We ran PBEsol on AlCo4W (P-3m1, trigonal) and found that its bulk elastic modulus is 258 GPa.
We ran r2SCAN+SOC on the (110) Ag3AuY2 surface (P4mm, tetragonal) (t_film = 10.4 Å) (remark: doubtful) and found that its density of states within about 0.2 eV of the Fermi energy is 0.569 states/eV per atom.